Computed values

A free-standing 0.42 nm diameter [110] nanowire of TaN (space group Fm-3m) (4 atoms per repeat, as Ta2N2, in a competing nonmagnetic state) was studied in RPBE on rescaled r2SCAN geometries (remark: not checked against measurements; another spin state competes), where its ballistic conductance per unit cross-sectional area along the wire at 300 K equals 2.67 ×10¹⁵ S/m².

the reaction SiBrI* → SiI* + Br* on Mo/Si-terminated tetragonal MoSi2(110) was studied in r2SCAN+rVV10//rev-vdW-DF2 (remark: the same calculation in rev-vdW-DF2 missed its lab check; no saddle, as the path falls straight to the products; the top lies below the separated reactants or products), where its barrier along the proposed path, relative to the adsorbed reactant equals -0.04 eV.

Within HSE06, Sn on Al's site in wurtzite AlN (space group P63mc) (charge 0, spin 1/2, about Cs symmetry, nucleus: N with 3 Al at 1.89 to 1.91 Å and 1 Sn at 2.10 Å, 2.1 Å from the atom with the most spin) (remark: this charge is never the stable one) is found to have a local p-channel spin population (PAW-sphere projection) of 0.006 electrons.

Within ωB97M-V/SMD//B3LYP-D4, the cleavage by F⁻ ion in water of the Si-O bond linking Si(OH)3 and OSi(CH3)3 in a cluster model of a silylated oxide or low-k film (3 further explicit waters, etchant at 1 mol/L, associative path) (remark: this method missed its lab check; the change with temperature is unreliable) is found to have a free energy of activation ΔG_act (80 °C, max. rise from reactants or any prior minimum) of 88.4 kJ/mol and a log10(k_Eyring/s⁻¹) per bond at 80 °C with 1 mol/L etchant of -0.2.

the gas-phase protolysis Rh(Me-amd)(CO)2 + CH3SH → Rh(CH3S)(CO)2 + HMe-amd (HMe-amd: N,N'-dimethylacetamidine, Me-amd: N,N'-dimethylacetamidinate) was studied in transition-state theory with Eckart tunneling on ωB97M-V//ωB97X-D3(BJ) (remark: this method missed its lab check on rates), where its log10 k at 100 °C (high-pressure limit, k in cm³ molecule⁻¹ s⁻¹) equals -17.9, its log10 k at 200 °C (high-pressure limit, k in cm³ molecule⁻¹ s⁻¹) equals -17.3, its log10 k at 300 °C (high-pressure limit, k in cm³ molecule⁻¹ s⁻¹) equals -16.8 and its log10 k at 400 °C (high-pressure limit, k in cm³ molecule⁻¹ s⁻¹) equals -16.5.

the gas-phase dissociative electron attachment e⁻ + VCl3(OtBu) → VCl3 + OtBu⁻ was studied in B2GP-PLYP-D3(BJ)//ωB97X-D3(BJ) (remark: not checked against measurements), where its thermochemical threshold E_th(0 K) equals 2.03 eV.

a wurtzite Al0.86B0.14N(0001) capacitor with N-terminated WN(0001) electrodes under short-circuit boundary conditions (8 cation planes thick, ordered alloy with zigzag chains of the rarer cation, NiAs-type WN strained to fit the film, abrupt single-domain model, at the interface that the polarization points away from) was studied in r2SCAN+rVV10 (remark: not checked against measurements; the electrode is strained by up to 5.5%; an electrode reconstructed), where its density of atomic contacts across the interface between film-side Al and electrode-side W equals 3.6 per nm², its closest Al(film)···W(electrode) contact equals 3.37 Å and its interatomic distance averaged over Al(film)···W(electrode) contacts equals 3.38 Å.

Within harmonic transition-state theory on optB88-vdW//rev-vdW-DF2, MoO(C6H6)* dissociation into MoO* and C6H6* on Mo(321) (remark: the same calculation in rev-vdW-DF2 missed its lab check on barriers; an adsorbate's ring lies on the surface, and has nearly left its metal; no saddle was found on the path) is found to have a base-10 logarithm of the forward reaction rate constant in s⁻¹ at 200 °C of 9.6, a base-10 logarithm of the forward reaction rate constant in s⁻¹ at 300 °C of 10.4 and a base-10 logarithm of the forward reaction rate constant in s⁻¹ at 400 °C of 11.0.

Within PBEsol, Be at the coincidence interface of Cu(111) with Ru(0001) (one solute atom per 0.72 nm², matched at 13:12 surface cells, rotated by 16.1°, Ru strained by -2.7% and -2.7%) (remark: the same calculation in r2SCAN missed its lab check; an idealized interface, with no sites tried inside the Ru; the conductor would break within itself first) is found to have a Rice-Wang embrittlement energy per solute atom, signed negative for embrittlers and positive for cohesion enhancers, solute ending up on the Ru fracture surface of 0.61 eV.

A surface Si atom (bonded to 3 Si, and to O of the adsorbate; 1.1 Å below the adsorbate-free surface's top heavy atom) beside reacted MoO2Cl2 (split into ClMoO2 (on Si) and Cl (on Si)) on bare Si(111), with adatoms and rest atoms (2×2) (coverage 0.65 per nm²) was studied in PBEsol ΔSCF on r2SCAN+rVV10 geometries (remark: its lab check passed, but had no case like this; the real surface's full reconstruction is left out; other products may be lower; less sure, as electrons probably drifted into a level that the hole pulls down), where its binding energy E_b of the silicon 2p3/2 level with respect to the vacuum level of the surface without adsorbates (calibrated to one measured line) equals 105.02 eV and its Si 2p3/2 BE shift from the substrate signal equals 0.80 eV.

Within r2SCAN, an O atom (bonded to 5 Zn; 3.34 Å from the defect) at interstitial H (charge +1; as a hydroxyl; nearest metals Zn at 2.3 Å, Zn at 2.4 Å, In at 2.5 Å, Zn at 2.5 Å and Zn at 2.6 Å) in a-In-Zn-O (cation ratio In:Zn = 1:2) (remark: not checked against measurements; a learned potential made the glass; without the cell's charged background, about 0.2 eV higher per unit of positive charge; with the core hole its sign may differ) is found to have a ΔE_B(O 1s, initial state) with respect to the pristine-film O average of 0.07 eV and an initial-state oxygen 1s core-electron binding energy minus that of the same atom without the defect of 0.14 eV.

Within rev-vdW-DF2, the reaction cyclo[CH2CH2CH2CHCHCH]* → chd* + H* on Al/Ru-terminated RuAl(110) (chd: 1,3-cyclohexadiene) (remark: this method missed its lab check) is found to have an E_a from the adsorbed reactant of 0.19 eV.

An O atom (bonded to 4 Zn; 3.33 Å from the defect) at an O vacancy holding one H (charge -1; as H on metal; the missing O was bonded to 3 In and 1 Zn; nearest metals Zn at 1.8 Å, In at 1.9 Å, Zn at 2.0 Å, In at 2.8 Å and In at 3.7 Å) in a-In-Zn-O (cation ratio In:Zn = 1:3) was studied in r2SCAN (remark: such values missed their lab check; a learned potential made the glass; it may ionize in a larger cell; metals trap two of the electrons, and in HSE06 such forms are almost never as stable as charge +1; includes a lasting rearrangement of the glass), where its ¹⁷O C_Q equals -2.10 MHz and its asymmetry parameter η of the electric field gradient tensor equals 0.69.

Within optB86b-vdW, a SnSSe/PtSe2 van der Waals bilayer in AbC AbC stacking, upper SnSSe layer with Se facing PtSe2, S facing vacuum and Sn in between (sites lettered from the bottom, anions in capitals, strained to a common lattice) (remark: not checked against measurements; sensitive to the choice of valence shells) is found to have an interlayer distance between facing atomic planes of 2.859 Å.

Within r2SCAN+rVV10, polar orthorhombic (Pca21) ZrO2 with V on 6.25% of the cation sites and N on 3.12% of the anion sites (stress-free, one quasi-random Zr30V2O62N2 cell) is found to have a CN_eff(N) of 1.0 and a mean bond length at N sites of 1.641 Å.

Vacancy-mediated migration of germanium in IrSi (space group #62) (on Si's site, paired with a vacancy of Si, axes b < a < c) was studied in PBEsol on r2SCAN geometries (remark: not checked against measurements; activation energies built on it missed their lab check), where its E_m along [010] equals 1.32 eV, its upper bound on the migration barrier for three-dimensional diffusion equals 2.03 eV and its highest saddle-point energy for solute jumps, relative to the most stable solute–vacancy pair equals 1.06 eV.

Within ωB97M-V/SMD//B3LYP-D4, the aqueous oxidation of the Si-H bond in SiH3-H by H2O2 with HF (3 further explicit waters, etchant at 1 mol/L, its parts already together, one-step oxidation) (remark: this method missed its lab check; the change with temperature is unreliable) is found to have a free energy of activation ΔG_act (80 °C, max. rise from reactants or any prior minimum) of 147.7 kJ/mol and a log₁₀(k_TST/s⁻¹) per bond (80 °C, [preassociated etchant] = 1 M) of -9.0.

Within harmonic transition-state theory on optB88-vdW//rev-vdW-DF2, the reaction H2O* → OH* + H* on Ru(0001) precovered with 5.9 C2H5 per nm² (1.02 nm² cell) (remark: the same calculation in rev-vdW-DF2 missed its lab check on clean surfaces' barriers) is found to have a base-10 logarithm of the forward reaction rate constant in s⁻¹ at 200 °C of 5.1, a base-10 logarithm of the forward reaction rate constant in s⁻¹ at 300 °C of 6.1, a base-10 logarithm of the forward reaction rate constant in s⁻¹ at 400 °C of 6.8, a 300 °C reverse rate constant per site at unit coverages, log10(k/s⁻¹) of 4.4 and a log10 γ (reaction probability per gas-phase collision with the surface, no blocking by the layer, 300 °C) of -6.0.

the SiH2Cl2* → SiH2Cl* + Cl* elementary reaction on Si-terminated NbSi2 ((10-12) facet) with an Cl precoverage of 9.1 per nm² (1.53 nm² cell) was studied in r2SCAN+rVV10//rev-vdW-DF2 (remark: not checked against measurements; the surface itself rearranges; the layer rearranges into a lower form than its reference; an adsorbed state may be short-lived; it may split as it lands; the layer rearranges into a higher form than its reference, and a lower one may exist; the layer has a lower arrangement that the search missed; the search may have missed a lower arrangement of the layer; may include a further rebuilding of the surface), where its reaction energy E_rxn, non-interacting separate adsorbates equals 0.01 eV.

The reaction Cl(g) → Cl(surface) on Ge(111), each top Ge atom capped by one Cl, after adsorption of 4.8 Cl nm⁻² (1.25 nm² cell) was studied in r2SCAN+rVV10 (remark: this method missed its lab check on metals; a rebuilt layer, which a real surface needn't reach), where its mean energy of reaction for building up this coverage from zero equals -2.33 eV.

Within r2SCAN+rVV10, the removal of one surface atom as AsCl3(g) on initially bare GaAs(110), after adsorbing 3.0 Cl per nm² (1.35 nm² cell) (remark: not checked against measurements; a rebuilt layer, which a real surface needn't reach; an upper bound) is found to have an E_removal (easiest site found, any ligands from the surface) of 4.91 eV.

C on O's site next to La on Hf's site in monoclinic HfO2 (space group P21/c) (charge -2, spin 1/2, on the O site with 4 Hf at a mean 2.20 Å, about C1 symmetry, nucleus: O with 3 Hf at 2.04 to 2.17 Å, 2.85 Å from the atom with the most spin) was studied in HSE06, where its local p-channel spin population (PAW-sphere projection) equals 0.022 electrons.

a 4-layer stack of GaSe in AbbA BaaB AccA CaaC stacking (sites lettered from the bottom, anions in capitals) was studied in optB86b-vdW (remark: not checked against measurements; sensitive to the choice of valence shells), where its per-interface interlayer cohesive energy equals 18.63 meV/Å².

An O atom (bonded to 1 In, 2 Ga and 1 Zn; 3.20 Å from the defect) at interstitial H (charge +1; as a hydroxyl; nearest metals Zn at 2.2 Å, Zn at 2.6 Å, Ga at 2.7 Å, Ga at 2.8 Å and In at 2.9 Å) in amorphous phase of In-Ga-Zn-O with 1:2:1 cation stoichiometry was studied in r2SCAN (remark: not checked against measurements; a learned potential made the glass; without the cell's charged background, about 0.2 eV higher per unit of positive charge; with the core hole its sign may differ), where its ΔE_B(O 1s, initial state) with respect to the pristine-film O average equals 0.59 eV and its initial-state oxygen 1s core-electron binding energy minus that of the same atom without the defect equals 0.07 eV.